interstitial H at the Σ3 (112)[1-10] symmetric tilt grain boundary in fluorite CoSi2, 0.96 solute atoms per nm² by RPBE (remark: not checked against measurements) => segregation energy from the same sort of site in bulk CoSi2 (negative if bound) at the most stable site -0.43 eV
single In atom adsorbed on graphene by transition-state theory on PBEsol (remark: the same calculation in r2SCAN+rVV10 missed its lab check on barriers; the prefactor is assumed, and may be tenfold off) => rate constant k_hop(25 °C) per path, easiest direction 1.2e+11 s⁻¹, rate constant k_hop(100 °C) per path, easiest direction 3.3e+11 s⁻¹
gaseous FeCl(CO)3, name: tricarbonylchloroiron by ωB97M-V//ωB97X-D3(BJ) (remark: not checked against measurements; a ground state's spin is unsure; spin-contaminated) => vertical electron affinity 1.25 eV
amorphous Si3N4 (NH2: 4.3 nm⁻², NH: 4.3 nm⁻²), intact adsorbed ZrCl4, coverage 0.86 per nm² by r2SCAN on r2SCAN+rVV10 geometries (remark: one small patch, and a learned potential made the glass; the surface is metastable, as it has a lower form) => E_vac(with adsorbate) − E_vac(without adsorbate) 1.72 eV